crystal	case	method	remark	result
Si$_{0.5}$Ge$_{0.5}$(100)-(2×1):H (one H per dimer atom)	etch step (*Ge)(*Si)SiF2 + HF(g) → (*Ge)SiF3 + *SiH (HF breaking the Si-Si back bond; once the site has reacted with 1 HF), at the Si that starts bonded to F at 1.60, F at 1.61, Si at 2.35 and Ge at 2.39 Å, whose 2.35 Å bond breaks, 1.22 nm² cell	HSE06-D3(BJ)//r2SCAN+rVV10	r2SCAN+rVV10 missed its lab check on barriers; one random arrangement of the alloy	activation barrier (from the adsorbed state) 1.68 eV; transition-state energy (relative to the separated reactants) 1.42 eV; reverse barrier 2.52 eV
(101) surface of α-cristobalite SiO$_{2}$ with 4.9 Q³ silanols per nm²	reaction O-GaMe2* + H → O-GaMe(CH2)* + H2 (hydrogen abstraction by a radical; following O-H* + GaMe3 → O-GaMe2* + CH4; the grafted Ga is bonded to one O and one OH of the surface), 1.63 nm² cell	RPBE//r2SCAN+rVV10	not checked against measurements	activation barrier (from the adsorbed state) 0.24 eV; transition-state energy (relative to the separated reactants) 0.28 eV; reverse barrier (from an intermediate) 0.37 eV; overall barrier (largest rise from any state to a later one, desorption included) 0.28 eV